Calculations on Mo₃Al₅ in Cmmm with WC yield a density of states within about 0.2 eV of the Fermi energy of 0.674 states/eV per atom.

Calculations on BaAuIn2Ge in I4mm (on the lattice of BaAuAl2Ge) with LDA yield a density of states within about 0.2 eV of the Fermi energy of 0.288 states/eV per atom.

Calculations on TaMo₅ in Cmmm with PBEsol yield a density of states within about 0.2 eV of the Fermi energy of 0.503 states/eV per atom.

Calculations on TiNb₂TaC₄ in Pmmm with PBEsol yield a density of states within about 0.2 eV of the Fermi energy of 0.346 states/eV per atom, a Hill-averaged shear modulus GH of 221.1 GPa, a Hill-averaged Young's modulus of 537.0 GPa, a Voigt-Reuss-Hill Poisson ratio ν_VRH of 0.214, a longitudinal wave velocity of the polycrystalline aggregate of 8.246 km s⁻¹ and a transverse wave speed cT in a polycrystalline solid of 4.973 km s⁻¹.